Formula; Space group; System; Theory; Remark; Result
Sc₅TiIn₆(001) surface; Immm, no. 71; 19.9 Å thick film; hybrid DFT (HSE06); -; theoretical bandgap 0.0 eV
ordered Na₂AgI₂.₅Cl₀.₅; C2/m, no. 12; -; DFT-PBEsol; -; "mean electronic dielectric constant ε∞ 4.306; zero-frequency electronic refractive index (directional average) 2.075"
CoCu₂Al₃(112̄0) surface; P3m1, no. 156; 8.2 Å thick film; DFT-PBEsol; -; E_surf 1.6 J/m²
ordered MoSe₁.₆Te₀.₄; -; 2D slab; r²SCAN+rVV10; -; ionization potential (IP) 5.4 eV
Ca₃SO₅; Imm2, no. 44; -; hybrid DFT (HSE06); -; theoretical bandgap 3.4 eV
LiCO2; P21/c; neutral O vacancy (site 1 of 2), 32-atom cell, from the pure elements; hybrid DFT (HSE06); doubtful: it includes the strain energy of another functional's geometry; formation enthalpy 5.3 eV
PdSiS₃; C2/m, no. 12; Sb dopant on a Pd site (SbPd), 1 in every 6 substituted; TPSS; doubtful: the moment doesn't fit the electron count, so bands are partly filled on this k-mesh; "total spin magnetic moment of the cell 0.869 Bohr magnetons; largest local spin magnetic moment μ_spin 0.391 Bohr magnetons"
Cs₅CuAs₂(101̄0) surface; R3̄m, no. 166; 8.8 Å thick film; r²SCAN+D3(BJ)-ATM; doubtful: it includes the strain energy of another functional's geometry; E_surf 0.3 J/m²
ordered Ta₀.₅Nb₀.₅MoS₄; Pmm2, no. 25; neutral S interstitial (Sᵢ), 24-atom supercell; rev-vdW-DF2; -; DOS within ~0.4 eV of EF 0.234 states/eV per atom
MgTaRuIr(110) surface; F4̄3m, no. 216; 11.0 Å thick film; HISS; -; WF 4.4 eV
Au₇Cu₂; P6̄2m, no. 189; neutral interstitial B atom (Bᵢ), gold-rich, 27 atoms/cell; DFT-PBEsol; doubtful; formation enthalpy 1.2 eV
AlHfNbO6; P42nm; neutral Nb-on-Hf antisite, 36-atom cell, from the pure elements; hybrid DFT (HSE06); doubtful: two programs disagree under PBEsol; formation enthalpy 2.8 eV
Cu₂CdSiS₂Se₂; C2, no. 5; Bi dopant on a Cd site (BiCd), 1 in every 4 substituted; r²SCAN+D3(BJ)-ATM; doubtful: the moment doesn't fit the electron count, so bands are partly filled on this k-mesh; "total spin magnetic moment of the cell 0.778 Bohr magnetons; largest local spin magnetic moment μ_spin 0.240 Bohr magnetons"
Sc12In3Sn; P4/mmm; Si substituting for In (site 1 of 2), 1 in 6; r²SCAN+rVV10; doubtful: the average over energy may be far from the value at the Fermi level itself, and can even change the other way; DOS within ~0.4 eV of EF 1.430 states/eV per atom
MgCo₄Sn₆; I4̄2m, no. 121; -; SevenNet-l3i5 (machine-learned potential); -; bulk elastic modulus 87 GPa
Ag2Cu; P-3m1; Au substituting for Ag (site 2 of 3), 1 in 24; hybrid DFT (HSE06); -; DOS within ~0.4 eV of EF 0.229 states/eV per atom
RhNi₂Te₆; P3̄1m, no. 162; -; DFT-PBEsol; -; V/N 22 Å3/atom
ordered Na₀.₅Li₀.₅VSe₁.₂₅S₀.₇₅; Cm, no. 8; -; DFT-PBEsol; -; "polycrystalline longitudinal sound velocity 5.425 km/s; vt (polycrystal) 3.236 km/s; Debye temperature from elastic constants 419.1 K"
RuRh₂Co₂Al₅(010) surface; Cm, no. 8; 8.2 Å thick film; DFT (r2SCAN); -; "average nearest-neighbour interatomic distance 2.470 angstrom; separation of the film's two opposite outermost atomic planes 6.276 angstrom; minimum interatomic distance 2.392 angstrom"
rock-salt yttrium monosulfide(001) surface; Fm3̄m, no. 225; 10.9 Å thick film; DFT (r2SCAN); -; WF 2.3 eV
MgCu5; R32; (10-10) surface, 7.8 Å film; hybrid DFT (HSE06); -; theoretical bandgap 0.0 eV
Hf₄CuZn(110) surface; P4/mmm, no. 123; 6.7 Å thick film; DFT (r2SCAN); -; E_surf 2.1 J/m²
ordered Sr₁.₅Ca₀.₅Cd₂P₃; Cm, no. 8; -; hybrid DFT (HSE06); -; E_f -0.8 eV/atom
Zr₃NbGa₂C₂; P3m1, no. 156; -; hybrid DFT (HSE06); -; theoretical bandgap 0.0 eV